Task: estimate the DFT (PBEsol) result for the (010) facet of Sc7Co2Se2 (No. 44) (13.8 Å slab).
Answer: average DOS within approximately ±0.2 eV of the Fermi level 0.979 states/eV per atom

Q: What does HSE12 give for the (100) surface of Zr4RhGa (I422) (9.9 Å film)?
A: The average DOS within approximately ±0.2 eV of the Fermi level is 0.536 states/eV per atom.

Task: estimate the SOGGA result for the (11-20) facet of Sc4Ag2ZnGa (No. 166) (9.5 Å slab).
Answer: average DOS within approximately ±0.2 eV of the Fermi level 1.083 states/eV per atom

Q: What does r2SCAN+D3(BJ) give for Ni5SiSe2 (No. 139)?
A: The average DOS within approximately ±0.2 eV of the Fermi level is 0.529 states/eV per atom.

Q: What does OFR2 give for the (100) facet of LaTiO3 (No. 12) (13.1 Å slab)?
A: The average DOS within approximately ±0.2 eV of the Fermi level is 0.227 states/eV per atom.

Task: estimate the hybrid DFT (HSE06) result for La2RuPd (No. 225).
Answer: average DOS within approximately ±0.2 eV of the Fermi level 0.488 states/eV per atom and average band velocity magnitude at E_F 4.756 10⁵ m/s

Task: estimate the DFT (PBEsol) result for the (100) surface of YCoSb2 (P4/nmm) (8.5 Å film).
Answer: average DOS within approximately ±0.2 eV of the Fermi level 0.670 states/eV per atom, spin polarisation in the vicinity of the Fermi level -3.11 % and largest on-site spin moment 0.653 Bohr magnetons

Q: What does DFT (PBEsol) give for Ir8Cu (No. 139)?
A: The average DOS within approximately ±0.2 eV of the Fermi level is 1.108 states/eV per atom.

Q: What does hybrid DFT (HSE06) give for the (110) surface of Y2AgSe (Cmcm) (7.8 Å film)?
A: The average DOS within approximately ±0.2 eV of the Fermi level is 0.602 states/eV per atom.

Q: What does DFT (PBEsol) give for Ru3CoAl4 (No. 139)?
A: The average DOS within approximately ±0.2 eV of the Fermi level is 0.661 states/eV per atom.

Task: estimate the DFT (PBEsol) result for the (001) facet of α-FeSi2 (10.2 Å slab).
Answer: average DOS within approximately ±0.2 eV of the Fermi level 0.515 states/eV per atom

Q: What does HSE12 give for Y2IrSi (No. 38)?
A: The average DOS within approximately ±0.2 eV of the Fermi level is 0.453 states/eV per atom and the average band velocity magnitude at E_F is 4.258 10⁵ m/s.

Q: What does r2SCAN+rVV10 give for the (100) surface of ScNi2Al2 (P4/nmm) (7.6 Å film)?
A: The average DOS within approximately ±0.2 eV of the Fermi level is 0.503 states/eV per atom.

Task: estimate the HSE06+D3(BJ) result for a 2D slab of Ti3Te2 (No. 139) (2L).
Answer: average DOS within approximately ±0.2 eV of the Fermi level 0.453 states/eV per atom

Q: What does mBEEF give for ScIBr (P21/m)?
A: The average DOS within approximately ±0.2 eV of the Fermi level is 0.676 states/eV per atom.

Task: estimate the DFT (r2SCAN) result for the (110) facet of NbNiCuAl (No. 216) (6.3 Å slab).
Answer: average DOS within approximately ±0.2 eV of the Fermi level 0.604 states/eV per atom

Task: estimate the DFT-LDA result for the (100) facet of ScAgAs2 (No. 129) (9.6 Å slab).
Answer: average DOS within approximately ±0.2 eV of the Fermi level 0.342 states/eV per atom

Q: What does r2SCAN+rVV10 give for Ni8N (No. 225)?
A: The average DOS within approximately ±0.2 eV of the Fermi level is 1.146 states/eV per atom, the spin polarisation in the vicinity of the Fermi level is -49.84 % and the largest on-site spin moment is 0.826 Bohr magnetons.

Task: estimate the DFT-LDA result for a film, in (110) orientation, of RhZn (about 10 Å thick, with nickel in place of the outermost rhodium).
Answer: average DOS within approximately ±0.2 eV of the Fermi level 0.540 states/eV per atom

Q: What does DFT (r2SCAN) give for the (11-20) surface of V2GaC (R-3m) (7.3 Å film)?
A: The average DOS within approximately ±0.2 eV of the Fermi level is 0.624 states/eV per atom.

Q: What does DFT (r2SCAN) give for a 2D slab of MnSeF (No. 156) (2L)?
A: The average DOS within approximately ±0.2 eV of the Fermi level is 0.315 states/eV per atom, the spin polarisation in the vicinity of the Fermi level is 99.99 % and the largest on-site spin moment is 4.008 Bohr magnetons.

Q: What does DFT-LDA give for the (11-20) facet of In3GaTe4 (No. 166) (10.7 Å slab)?
A: The average DOS within approximately ±0.2 eV of the Fermi level is 0.178 states/eV per atom.

Task: estimate the WC result for the (110) facet of Y2ZnIn (No. 225) (12.8 Å slab) (remark: doubtful).
Answer: average DOS within approximately ±0.2 eV of the Fermi level 1.029 states/eV per atom

Task: estimate the DFT (PBEsol) result for a (100) film of La2Rh2Bi (about 8 Å thick (on the ordered crystal's own axes), with Pr for the outermost La).
Answer: average DOS within approximately ±0.2 eV of the Fermi level 1.813 states/eV per atom, spin polarisation in the vicinity of the Fermi level 73.76 % and largest on-site spin moment 1.973 Bohr magnetons